First-principles data

We ran rev-vdW-DF2//r2SCAN+rVV10 on the etch step (*O)2Si(CH3)2 + H2O(g) → (*O)Si(CH3)2(OH) + *OH (H2O breaking the Si-O back bond) on amorphous SiO2 with 4.1 Si-CH3 per nm² (at the Si that starts bonded to O at 1.64, O at 1.65, C at 1.84 and C at 1.85 Å, whose 1.64 Å bond breaks, 1.45 nm² cell) (remark: not checked against measurements; one patch of a glass that a learned potential made; one site of one small amorphous model) and found that its E_ads of the reactant (negative if bound) is -0.40 eV and its energy of reaction from isolated reactants to product at the most favorable site sampled is -0.86 eV.